{"compound": "CuAu-I ordered In0.5Ga0.5As", "space_group": "P-4m2", "system": "substitutional Sn impurity at the In site (SnIn), an ordered alloy, in its lowest form at each charge", "method": "DFT-HSE06", "remark": "not checked against measurements", "E_f(strained) − E_f(unstrained) for q = +1 at EF = E_VBM, hydrostatic ΔV/V0 = -1.5% [meV]": 14, "E_f(strained) − E_f(unstrained) for q = +1 at EF = E_VBM, hydrostatic ΔV/V0 = +1.5% [meV]": -14, "formation enthalpy change of the defect in charge state +1 with -2% equibiaxial strain in the (001) plane, Fermi energy at the valence-band edge [meV]": 112, "formation enthalpy change of the defect in charge state +1 with +2% equibiaxial strain in the (001) plane, Fermi energy at the valence-band edge [meV]": -61, "strain-induced shift in formation energy, uniaxial stress along tetragonal [100], -1% strain, q = +1, EF = E_VBM [meV]": 65, "strain-induced shift in formation energy, uniaxial stress along tetragonal [100], +1% strain, q = +1, EF = E_VBM [meV]": 10}
{"compound": "baddeleyite-type hafnia", "system": "Mo interstitial (Mo_i), in its lowest form at each charge", "method": "DFT-HSE06", "remark": "the spin is unsure; not checked against measurements", "hydrostatic strain-induced shift in formation energy for charge state q = 0 at ΔV/V = -1.5% [meV]": 301, "hydrostatic strain-induced shift in formation energy for charge state q = 0 at ΔV/V = +1.5% [meV]": -270, "ΔE_form (-2% biaxial strain, (001) plane, q = 0) [meV]": 123, "ΔE_form (+2% biaxial strain, (001) plane, q = 0) [meV]": -176, "strain-induced shift in formation energy for charge state q = 0, uniaxial stress along [100], ε = -1% [meV]": 81, "strain-induced shift in formation energy for charge state q = 0, uniaxial stress along [100], ε = +1% [meV]": -73}